Simulation summary

r²SCAN gives Na substituting for Ti (Na_Ti) in tetragonal lead titanium oxide a r_min(Na–O), charge state q = -1 of 2.19 angstrom, a distance of the Na atom from the lattice site, charge -1 of 0.11 angstrom, a r_min(Na–O), charge state q = -3 of 2.19 angstrom and a distance of the Na atom from the lattice site, charge -3 of 0.14 angstrom.